Simulation summary

We ran hybrid DFT (HSE06) on Br incorporated on the Se sublattice (2-fold site) in a sheet of SbGaSe$_2$Te (1/8 substitution) (remark: doubtful) and found that its E$_{vac}$ − E$_F$ is 5.07 eV.